{"compound": "Au12InSn2", "space_group": "I4/m", "method": "TM", "remark": "doubtful: it includes the strain energy of another functional's geometry", "formation energy [eV per atom]": -0.1}
{"compound": "Mn2PtIn", "space_group": "F-43m", "method": "MACE-MPA-0 (machine-learned potential)", "formation energy [eV per atom]": -0.1}
{"compound": "Sr2In6Si", "space_group": "P-3m1", "method": "r²SCAN+rVV10+SOC", "formation energy [eV per atom]": -0.3}
{"compound": "CaLa2Se3", "space_group": "P-3m1", "method": "RPA@r²SCAN", "formation energy [eV per atom]": -2.2}
{"compound": "Zr3Ir2Si4", "space_group": "C2/m", "method": "r²SCAN-L", "formation energy [eV per atom]": -0.8}
{"compound": "Si5Ge6C", "space_group": "P3m1", "method": "MS-PBEl", "formation energy [eV per atom]": 0.2}
{"compound": "ordered Cd0.2Hg0.2Zn0.6Te", "space_group": "R3m", "method": "DFT (PBEsol)", "formation energy [eV per atom]": -0.3}
{"compound": "Mg2Pt9Ni", "space_group": "P4/mmm", "method": "HSE06 hybrid DFT", "formation energy [eV per atom]": -0.5}
{"compound": "CrCu4", "space_group": "P-1", "method": "BEEF-vdW", "remark": "not the ground state; doubtful: it includes the strain energy of another functional's geometry", "formation energy [eV per atom]": 0.2}
{"compound": "WTiSe4", "space_group": "Cmmm", "method": "HSE06 hybrid DFT", "remark": "doubtful: it includes the strain energy of another functional's geometry", "formation energy [eV per atom]": -0.5}
{"compound": "MgCo2B2", "space_group": "I4/mmm", "method": "r2SCAN meta-GGA", "formation energy [eV per atom]": -0.2}
{"compound": "SrReF6", "space_group": "R-3", "method": "DFT (PBEsol)", "formation energy [eV per atom]": -2.8}